Computed values

Within r2SCAN, the (101) surface of Ti3FeIr2 in P4/mmm (5.6 Å film) (remark: doubtful) is found to have a density of states within about 0.2 eV of the Fermi energy of 0.569 states/eV per atom. The (110) facet of MgCo₅Ga₄ in P4/mmm, #123 (4.1 Å thick layer) was studied in HSE06, where its density of states within about 0.2 eV of the Fermi energy equals 0.244 states/eV per atom, its near-EF spin polarization equals 57.92 % and its largest on-site spin moment equals 1.876 μ_B. ScNbSi in P4/nmm, #129 was studied in MVS, where its density of states within about 0.2 eV of the Fermi energy equals 0.915 states/eV per atom. The (110) facet of Y₃ScAg₂ in P4/mmm, #123 (10.1 Å thick layer) was studied in r²SCAN+SOC, where its density of states within about 0.2 eV of the Fermi energy equals 1.055 states/eV per atom. Ag₃SiTe₄ in I4̄2m, #121 was studied in r2SCAN, where its density of states within about 0.2 eV of the Fermi energy equals 0.657 states/eV per atom. Within r2SCAN, AuAgSn₂ in P2₁/m, #11 (remark: doubtful: it relaxed to a cell whose proportions differ from the given one's by over 8%) is found to have a density of states within about 0.2 eV of the Fermi energy of 0.404 states/eV per atom. The (100) facet of CaRh₂GeP in I4mm, #107 (4.0 Å thick layer) was studied in r²SCAN+D3(BJ), where its density of states within about 0.2 eV of the Fermi energy equals 0.532 states/eV per atom. Within HISS, the (010) facet of Au₆Ag₂Ge in Cmmm, #65 (14.1 Å thick layer) is found to have a density of states within about 0.2 eV of the Fermi energy of 0.290 states/eV per atom. Within PBEsol, the (100) facet of TiAl₆ in C2/m, #12 (9.5 Å thick layer) is found to have a density of states within about 0.2 eV of the Fermi energy of 0.594 states/eV per atom. Within TM, Ru₂CoNi₃ in P3m1, #156 is found to have a density of states within about 0.2 eV of the Fermi energy of 1.474 states/eV per atom, a near-EF spin polarization of -43.88 % and a largest on-site spin moment of 1.600 μ_B. Within PBEsol, the (101) surface of PdAgSn4 in P4/mmm (15.1 Å film) is found to have a density of states within about 0.2 eV of the Fermi energy of 0.487 states/eV per atom. Within HSE06, the (110) surface of SrLa2Ag in P4mm (8.0 Å film) is found to have a density of states within about 0.2 eV of the Fermi energy of 0.949 states/eV per atom. The (010) facet of Mo₂Co₃Si₄ in Imm2, #44 (11.6 Å thick layer) was studied in r2SCAN, where its density of states within about 0.2 eV of the Fermi energy equals 0.324 states/eV per atom. PdTa₂Te₆ in C2/m, #12 was studied in HSE06, where its density of states within about 0.2 eV of the Fermi energy equals 0.162 states/eV per atom. Ti₂Ag₅ in I4/mmm, #139 was studied in r²SCAN+rVV10, where its density of states within about 0.2 eV of the Fermi energy equals 0.348 states/eV per atom. The (101) surface of TiAu2 in I4/mmm (12.7 Å film) was studied in vdW-DF2, where its density of states within about 0.2 eV of the Fermi energy equals 0.797 states/eV per atom, its near-EF spin polarization equals 24.53 % and its largest on-site spin moment equals 0.524 μ_B. Within LDA, the (010) facet of YRhGa in Pnma, #62 (4.3 Å thick layer) (remark: doubtful) is found to have a density of states within about 0.2 eV of the Fermi energy of 0.848 states/eV per atom. Within r2SCAN, Ag₅In₂Sn₂ in P1̄, #2 is found to have a density of states within about 0.2 eV of the Fermi energy of 0.258 states/eV per atom. Within BEEF-vdW, a (101̄0) slab of Fe₆Co₅Ni (~10 Å thick ({211} of the parent cubic lattice), outermost Fe replaced by Ru) (remark: doubtful: the cells may differ in a second way, such as a distortion that only some of them made, so their differences needn't come from the stated change) is found to have a density of states within about 0.2 eV of the Fermi energy of 0.880 states/eV per atom and a near-EF spin polarization of -28.66 %. Within r2SCAN, a (101) slab of Ti₃TaMn₂ (ca. 11 Å thick, in the ordered crystal's own setting, outermost Mn sites occupied by Re) is found to have a density of states within about 0.2 eV of the Fermi energy of 0.822 states/eV per atom. Within SCAN+rVV10, the (100) surface of LaAg2Si2 in I4/mmm (8.5 Å film) is found to have a density of states within about 0.2 eV of the Fermi energy of 0.458 states/eV per atom. Within r2SCAN, the (110) facet of Hf₂TaRu in P4/mmm, #123 (6.8 Å thick layer) is found to have a density of states within about 0.2 eV of the Fermi energy of 0.943 states/eV per atom. Within PBEsol, the (110) facet of GdRhSi in Pnma, #62 (7.3 Å thick layer) is found to have a density of states within about 0.2 eV of the Fermi energy of 0.871 states/eV per atom, a near-EF spin polarization of -4.92 % and a largest on-site spin moment of 7.003 μ_B. The (112̄0) facet of PtAg₂Cu₃ in R3m, #160 (8.1 Å thick layer) was studied in HSE06, where its density of states within about 0.2 eV of the Fermi energy equals 0.303 states/eV per atom. Within LDA, a (100) film of TiPd (about 11 Å thick, with Pt for the outermost Pd) is found to have a density of states within about 0.2 eV of the Fermi energy of 1.200 states/eV per atom. Hf₂N in P3̄m1, #164 was studied in r²SCAN+SOC, where its density of states within about 0.2 eV of the Fermi energy equals 0.681 states/eV per atom and its average Fermi velocity equals 3.385 10⁵ m/s. Within PBEsol, the (110) facet of CsCl-type FeSi (5.8 Å thick layer) is found to have a density of states within about 0.2 eV of the Fermi energy of 1.009 states/eV per atom. Within PBEsol, BaCu2Al in P63/mmc is found to have a density of states within about 0.2 eV of the Fermi energy of 0.556 states/eV per atom, a polycrystalline shear modulus in the Voigt-Reuss-Hill approximation of 20.86 GPa, an aggregate Young's modulus Y (VRH) of 55.48 GPa, a stiffness matrix element C11 of 119.2 GPa, a stiffness matrix element C12 of 48.99 GPa and a stiffness matrix element C13 of 23.51 GPa. Sc₄CoCu₃ in P4/mmm, #123 was studied in r2SCAN, where its density of states within about 0.2 eV of the Fermi energy equals 0.644 states/eV per atom, its near-EF spin polarization equals 7.71 %, its polycrystalline shear modulus in the Voigt-Reuss-Hill approximation equals 47.81 GPa, its aggregate Young's modulus Y (VRH) equals 123.0 GPa, its stiffness matrix element C11 equals 156.6 GPa and its stiffness matrix element C12 equals 63.60 GPa. Within HISS, the (111) facet of NbMo in Fd3̄m, #227 (11.1 Å thick layer) (remark: doubtful) is found to have a density of states within about 0.2 eV of the Fermi energy of 0.635 states/eV per atom. A (101) slab of PtSi (ca. 8 Å thick, outermost platinum exchanged for palladium) was studied in optB86b-vdW, where its density of states within about 0.2 eV of the Fermi energy equals 0.460 states/eV per atom. A (110) film of RhCo (about 9 Å thick ({100} on the underlying cubic axes)) was studied in HSE06, where its density of states within about 0.2 eV of the Fermi energy equals 0.441 states/eV per atom, its near-EF spin polarization equals -45.97 % and its largest on-site spin moment equals 2.434 μ_B.